DFT results

PBEsol on HSE06 geometries run on monoclinic ZrO2 (P21/c), Ge on Zr's site next to Si on Zr's site, charge -1, spin 1/2, about C1 symmetry, nucleus: O with 1 Ge at 1.82 Å and 2 Zr at 2.11 to 2.18 Å, 1.82 Å from the atom with the most spin (remark: this charge is never the stable one) finished: isotropic ¹⁷O hyperfine coupling a = -43.7 MHz, axial ¹⁷O hyperfine coupling b (A∥ = a + 2b) = -9.81 MHz, quadrupole coupling eQVzz/h of ¹⁷O = -4.55 MHz, net spin on the atom (in its Voronoi cell) = 0.062 electrons
GGA-PBEsol run on Co (Fm3̄m), densely packed, square-faceted A step on the (111) facet, Co atom coordinated by 10 atoms within 2.94 Å, non-reconstructed (557) vicinal with single-height steps separating terraces of width 12.0 Å finished: outward displacement from the bulk site (normal to the vicinal surface) = 0.05 Å, mean change in its bond lengths from the bulk = 0.0 %, centre of its occupied d states (relative to the Fermi level) = -2.15 eV, atomic magnetic moment = 1.70 μB
r2SCAN+rVV10 run on short-circuited bottom SrRuO₃(001) (SrO-terminated) / tetragonal P4mm PbTiO₃(001) / top SrVO₃(001) (SrO-terminated) capacitor, 17 cation planes thick, ending in TiO2, cubic perovskite SrRuO3 and cubic perovskite SrVO3 strained to fit the film, abrupt single-domain model, polarized away from the top interface (remark: not checked against measurements; carriers spilled into the film in r2SCAN+rVV10, so barriers and fields reflect a pinned band edge, not the interface) finished: out-of-plane zero-field polarization of the structure in the film's middle = 62.2 μC/cm², electric displacement field in the film's middle = 59.9 μC/cm²
transition-state theory on RPBE//r2SCAN+rVV10 run on α-cristobalite SiO₂(101) with a single-silanol density of 4.9 nm⁻², reaction O-H* + O-SiH3* → (O)2SiH2* + H2 (later ligand exchange; following O-H* + SiH3(NiPr2) → O-SiH3* + HNiPr2; the grafted Si is bonded to one O of the surface), in-plane supercell area of 1.63 nm² (remark: r2SCAN+rVV10 missed its lab check on barriers) finished: log10 of the rate constant of crossing the barrier in s⁻¹ (100 °C) = -12.2, log10 of the rate constant of crossing the barrier in s⁻¹ (200 °C) = -7.2, log10 of the rate constant of crossing the barrier in s⁻¹ (300 °C) = -4.0, log10 of the rate constant of crossing the barrier in s⁻¹ (400 °C) = -1.8